DFT results

Formula	Symmetry	Functional	Remark	Result
Dy3O4Br	Cmcm	hybrid DFT (HSE06)	4f levels left out	calculated smallest direct band-gap energy Eg,dir 5.67 eV
MnUAsN	P4/nmm	DFT (r2SCAN)	-	per-atom electron population of the occupied U(6d) states 1.9; occupied U 6d band centre relative to EF -4.20 eV; per-atom electron population of the occupied U(5f) states 2.8; occupied U 5f band centre relative to EF -1.17 eV; per-atom electron population of the occupied Mn(3d) states 5.6; occupied Mn 3d band centre relative to EF -3.45 eV